{"compound": "PaOF3", "space_group": "C2/m", "method": "r2SCAN+rVV10", "total magnetic moment per atom [μB per atom]": 0.0}
{"compound": "monoclinic LaSbO4", "space_group": "No. 13", "method": "r²SCAN", "incompressibility [GPa]": 130}
{"compound": "orthorhombic Mn(AsF6)F2", "space_group": "No. 44", "method": "r2SCAN+U+rVV10", "heat of formation [eV per atom]": -2.4}
{"compound": "triclinic MnVO4", "space_group": "No. 2", "method": "a learned potential, which relaxed it where DFT didn't", "relaxed volume (MLIP only) [Å3/atom]": 10.10, "formation energy of the structure optimised solely with a machine-learnt potential [eV per atom]": -2.214, "ML-predicted energy above hull at the ML-relaxed geometry [meV atom⁻¹]": 19}